{"compound": "a-SiO2 (4.1 OH/nm²)", "system": "reaction Mo(CO)6 → Mo(CO)5* + CO at a full inhibitor layer of butylphosphonic acid (bound by BuPO3H2 + OH* → PC4H10O3* + H2O; 3.4 per nm²), A = 1.45 nm² per cell", "method": "optB88-vdW//r2SCAN+rVV10", "remark": "not checked against measurements; from a constrained structure, not a true saddle; one patch of a glass that a learned potential made; the slab has a lower form", "transition-state energy relative to the separated reactants [eV]": 1.47, "barrier height measured from the adsorbed state [eV]": 2.49, "increase in TS energy caused by the inhibitor, relative to the uninhibited surface, each at its best site [eV]": 1.33}